Simulation summary

amorphous InGaZnO4 cooled from the melt at 270 K/ps, 12 O atoms (those within 4 Å of the defect) at an O vacancy (charge +2; the missing O was bonded to 1 In, 1 Ga and 2 Zn; nearest metals In at 2.2 Å, Ga at 2.4 Å, Zn at 2.4 Å, Zn at 2.5 Å and In at 3.6 Å) / DFT (r2SCAN) (remark: not checked against measurements; a learned potential made the glass; without the cell's charged background, about 0.2 eV higher per unit of positive charge) / mean initial-state O 1s binding-energy shift (relative to the same atoms without the defect): 0.19 eV
single Nb atom on S-deficient freestanding monolayer 1H-TaS2, one S atom removed from the top surface, as-landed position, atom supplied from below / rev-vdW-DF2 (remark: the same calculation in r2SCAN+rVV10 missed its lab check) / height above the sheet's mid-plane: -2.24 Å
K single atom on pristine 1H-phase WSe2 monolayer, free-standing / RPBE on r2SCAN+rVV10 geometries (remark: the same calculation in r2SCAN+rVV10 missed its lab check) / binding energy (at its deepest site, against the free atom, positive if bound): 0.46 eV / energy relative to the free atom (at the transition state for passing through): 8.31 eV
oxidation of GeH(SiH3)F–SiH3 (SiGe model cluster) at the Ge–Si bond by CH3COOOH(aq), explicit solvation by 3 extra waters, 1 molar etchant, oxidation in more than one elementary step / r2SCAN-D4/SMD//B3LYP-D4 (remark: this method missed its lab check; the change with temperature is unreliable; ωB97M-V's barriers for Ge and SiGe are far above those from measured etch rates) / log10 of the Eyring rate per bond in s⁻¹ (80 °C, 1 mol/L of etchant): 2.5
RuO3 on the (0001) surface of ruthenium precovered with 3.9 carbon atoms per nm², surface cell area 1.02 nm² / rev-vdW-DF2 (remark: the layer rearranges into a higher form than its reference, and a lower one may exist; an adsorbed state may be short-lived; the search may have missed a lower arrangement of the layer) / net Bader charge on the adsorbate: -1.03 e / work function change on adsorption: 0.03 eV / highest harmonic wavenumber of the adsorbate: 719 cm-1
hafnium zirconium oxide (HfZrO4) in Pc, No. 7, Ga–H complex (Ga_Hf–H_i), polar o-phase, (001) planes stacked Hf/Zr/Hf/Zr, q = -2 / DFT (r2SCAN) (remark: such values missed their lab check, which had only other elements; the frozen core may make Hf's shifts 10 to 20% too large) / initial-state Hf 4f binding-energy shift from the perfect crystal (one atom 2.6 Å from the defect's centre): -0.28 eV / initial-state Hf 4f binding-energy shift from the perfect crystal (one atom 3.7 Å from the defect's centre): -0.20 eV / initial-state Hf 4f binding-energy shift from the perfect crystal (one atom 4.5 Å from the defect's centre): -0.52 eV
wurtzite AlN in P63mc, Ta on Al's site, in its lowest form at each charge / hybrid DFT (HSE06) (remark: not checked against measurements) / lowest principal value of the elastic dipole (positive if it expands the crystal) (charge +1, Fermi level at the valence band top): 6.2 eV / middle principal value of the elastic dipole (positive if it expands the crystal) (charge +1, Fermi level at the valence band top): 9.1 eV / highest principal value of the elastic dipole (positive if it expands the crystal) (charge +1, Fermi level at the valence band top): 9.3 eV
amorphous SiO2 with 4.1 OH/nm², reaction Ru(tmm)(CO)3 → Ru(tmm)(CO)2* + CO (Ru(tmm)(CO)3 = tricarbonyl(trimethylenemethane)ruthenium) at a full inhibitor layer of tris(dimethylamino)(methyl)silane (bound by SiMe(NMe2)3 + H* → SiC5H15N2* + C2H7N; 1.4 per nm²), 1.45 nm² supercell / HSE06-D3(BJ)//r2SCAN+rVV10 (remark: not checked against measurements; one patch of a glass that a learned potential made; the slab has a lower form) / transition-state energy (relative to the separated reactants): 1.29 eV / activation barrier (from the adsorbed state): 1.98 eV / shift of the transition-state energy by the inhibitor (inhibited less uninhibited surface, each at its best site): 0.35 eV / reaction energy (from the separated reactants to the adsorbed products): 1.23 eV / reaction energy (from the separated reactants to the separated products): 0.93 eV
imidazole adsorbed on amorphous Si2N2O with 1.7 NH2, 3.4 OH and 3.4 NH per nm², coverage 0.85 per nm², intact / r2SCAN+rVV10 (remark: one small patch, and a learned potential made the glass; the surface is metastable, as it has a lower form) / deformation energy of the surface: 0.37 eV / deformation energy of the adsorbate: 0.02 eV / interaction energy of the deformed adsorbate and surface: -1.25 eV / nonlocal dispersion term of the adsorption energy: -0.27 eV
interstitial H in amorphous In-Ga-Zn oxide (In:Ga:Zn = 1:1:2), 162-atom sample no. 6 / HSE06 (relaxed in HSE06) + transition-state theory with r2SCAN prefactors (remark: a learned potential made the glass; the activation energy is too high, to judge by measurements) / activation energy of the defect's diffusivity (charge +1, 100 to 400 °C): 1.26 eV / log10 of the diffusivity's Arrhenius prefactor in cm²/s (charge +1, 100 to 400 °C): -0.9
BCl3 on clean Ti(0001), 0.84 intact molecules per nm² / rev-vdW-DF2 (remark: the program warned about an electronic state; at best metastable, as a reacted form is lower in r2SCAN+rVV10) / shortest bond from adsorbate Cl to surface Ti: 2.47 Å
gaseous Mg(OH)2, name: dihydroxomagnesium / ωB97M-V without VV10//ωB97X-D3(BJ) (remark: not checked against measurements) / mean static electronic polarizability: 4.35 Å³